First-principles data

| Formula | System | Theory | Remark | Result |
|---|---|---|---|---|
| (1,3-cyclohexadiene)(methylcyclopentadienyl)iridium adsorbed on α-cristobalite SiO2(101) with 4.9 single silanols per nm² | molecularly adsorbed at 0.61 per nm² | HSE06-D3//r²SCAN+rVV10 | the same calculation in r2SCAN+rVV10 missed its lab check | adsorbate binding energy E_b (more negative = stronger binding) -1.01 eV |
| InGaZnO4 in the amorphous phase | Zn atom (bonded to 4 O; to 5 O without the defect; 2.58 Å from the defect) at interstitial H (charge -1; as a hydroxyl; nearest metals Zn at 2.6 Å, Ga at 2.7 Å, In at 2.7 Å, Zn at 2.8 Å and Ga at 2.8 Å) | HSE06 on r²SCAN geometries | such values missed their lab check; a learned potential made the glass; metals trap two of the electrons, and in HSE06 such forms are almost never as stable as charge +1 | ⁶⁷Zn quadrupolar coupling constant C_Q 22.9 MHz |